Q: What does DFT (PBEsol) give for Al6PdGe2 in No. 189?
A: The compression modulus is 89 GPa.

Task: estimate the HSE12 result for Ru2TbB2 in No. 139.
Answer: lowest optical phonon frequency at Γ (imaginary shown as negative) 90.34 cm⁻¹

Task: estimate the PET-OMat-S (machine-learned potential) result for PdCo3GeSi3 in No. 146.
Answer: shear modulus (VRH average) 71.70 GPa, E_Hill 190.1 GPa, elastic stiffness constant C11 276.5 GPa, elastic stiffness constant C12 132.9 GPa, elastic stiffness constant C13 129.0 GPa and elastic stiffness constant C33 297.4 GPa

Q: What does DFT (PBEsol) give for PbAg2SiS3Se in P1?
A: The calculated minimum direct band gap is 1.097 eV.